Calculated properties

Calculations on Ge1 O6 Si2 [C2, No. 5] with DFT-PBE (remark: doubtful: it includes the strain energy of another functional's geometry) yield an enthalpy of mixing ΔH_mix from the P3221 end members SiO2 and GeO2 of 12.38 meV atom⁻¹.